Calculated properties

W3Ge2Si4 (Fmm2); PET-OMAD-S (machine-learned potential); volume: 14 Å^3/atom
KCdSb (P4/nmm), (100) facet, film 9.6 angstroms in thickness; MACE-MPA-0 (machine-learned potential); surface formation energy: 0.4 J/m²
SnGeSi2O8 (C2); SevenNet-0+D3(BJ) (machine-learned potential); volume: 15 Å^3/atom
vanadium dioxide, (100) film, approximately 9 Å thick, with Se on the outermost O sites; optB86b-vdW; magnetic moment per atom: 0.3 μB/atom
WMo3S2Se6 (P3m1), neutral Se interstitial, 36-atom cell, from the pure elements; optB86b-vdW (remark: doubtful: it includes the strain energy of another functional's geometry); E_form: 3.0 eV
Ti3W2Si3 (P63/mcm); optB88-vdW; computed energy gap: 0.0 eV
GaAl5As6 (P3m1), neutral Ga vacancy, 48-site supercell; HSE03 (remark: doubtful: the moment doesn't fit the electron count, so bands are partly filled on this k-mesh); computed widest DOS gap near the Fermi level EF: 1.132 eV; computed gap between the highest occupied and lowest unoccupied levels: 0.000 eV; net spin magnetization integrated over the cell: 1.5 μ_B; largest on-site spin moment: 0.289 μ_B
1T-PtSe2 (P-3m1), neutral Pt interstitial, under -1.5% of biaxial strain in the (0001) plane, 27-atom cell; PBE+D3(BJ); largest displacement of a host atom: 0.240 Å
CuPt-ordered Ga2PAs (R3m), neutral P-on-Ga antisite (next to 1 Ga and 3 P), 28-atom cell, from the pure elements; GGA-PBE; E_form: 2.0 eV
Al3InAsSb3 (R3m), (11-20) surface, 17.3 Å film; GGA-PBEsol; electron affinity χ: 4.3 eV
CsKPtCl3Br3 (R3m), (11-20) facet, film 11.2 angstroms in thickness; HSEsol; computed direct band gap: 2.756 eV
HgZn3S4 (Cm), (010) surface, 9.6 Å film; GGA-PBEsol; VBM depth below vacuum: 5.9 eV
Ta2W2Ge3Si5 (Pm), substitutional Al impurity at the Si site (site 4 of 5), 10% Al-doped; GGA-PBEsol; DOS within ~0.4 eV of EF: 0.270 states/eV per atom
Rb4MoSe3S (R3m); GGA-PBE (remark: doubtful); average electron effective mass: 0.99 m₀
Mg6S3Te2Se (P31m), (10-10) facet, film 19.2 angstroms in thickness; PBEsol+D3(BJ); electron affinity χ: 3.6 eV
ordered WS0.25Se1.75 (P3m1), neutral S-on-W antisite defect (site 2 of 4), 36-atom supercell, referenced to the pure elements; PET-OMAD-S+D3(BJ) (machine-learned potential); E_form: 4.3 eV